[HSE06 on r2SCAN geometries] InGaZnO4 (R3m) with Hf on 25% of the Zn sites (3.1×10²¹ cm⁻³), crystal with Ga and Zn in separate layers, periodic array of neutral dopants, at the undoped r2SCAN lattice, no spin-orbit coupling (remark: not checked against measurements): CBM shift upon doping, with host-core alignment = -0.595 eV, retained spectral weight at the conduction band minimum (CBM) = 98 %, proportion of the CBM wavefunction residing on Hf = 2.1 %
[GGA-PBEsol] hcp Ru(0001) / D513 Ni2Al3(11-20) junction, listed bottom to top, common cell with 11:2 surface unit cells, peak strain 2.3%, successive crystals' close-packed directions rotated 2° (remark: the same calculation in r2SCAN missed its lab check; an idealized interface): W_a for Ni₂Al₃ over Ru = 4.19 J/m^2
[RPBE//r2SCAN+rVV10] fluorinated rutile SnO2(110), with 9.3 F per nm², reaction Sn* + F* + Sn(acac)2(g) → Sn(acac)* + SnF(acac)(g) at a top Sn atom (originally bonded to 5 O and 1 F), 1.29 nm² cell (remark: not checked against measurements; sensitive to the slab's thickness): reaction energy of the ligand's uptake = 0.61 eV
[HSE06 on r2SCAN+rVV10 geometries] tetragonal ZrO₂:Sn (P42/nmc, Sn at 25% of cations), stress-free, Zr₂₄Sn₈O₆₄ SQS supercell, one configuration (remark: the same calculation in r2SCAN+rVV10 missed its lab check; the tetragonal cell is distorted, and is tetragonal only on average): ΔE relative to the polar Pca2_1 phase = 11.8 meV per formula unit